According to PBE+D3(BJ), TiSnSe4 (P-3m1) (+0.5% biaxial strain in the (0001) plane) has an out-of-plane strain normal to (0001) of -0.428 %.

According to DFT (PBEsol), layered alpha-LiAlO₂ (+0.75% isotropic strain within the (0001) plane) has an out-of-plane strain normal to (0001) of -0.186 %.

At the PBE+D3(BJ) level, hexagonal CrVS₄ (chromium vanadium sulfide) (#187) (+1.5% isotropic strain within the (0001) plane) shows an out-of-plane strain normal to (0001) of -0.625 %.

According to DFT (PBEsol), rhombohedral HfZrCSe (#160) (-2.4% isotropic strain within the (0001) plane) has an out-of-plane strain normal to (0001) of 1.758 %.

According to rev-vdW-DF2, hexagonal WSeTe (#187) (-1% isotropic strain within the (0001) plane) has an out-of-plane strain normal to (0001) of 0.470 %.

At the PBE+D3(BJ) level, trigonal Hf₂TiS₆ (hafnium titanium sulfide) (#164) (+1.6% isotropic strain within the (0001) plane) shows an out-of-plane strain normal to (0001) of -0.623 %.

At the DFT-LDA level, ferroelectric LiNbO3 (R3c) (-3% biaxial strain in the (0001) plane) shows an out-of-plane strain normal to (0001) of 2.016 %.

According to DFT (PBEsol), rhombohedral GeSi₄ (#160) (-0.75% isotropic strain within the (0001) plane) has an out-of-plane strain normal to (0001) of 0.338 %.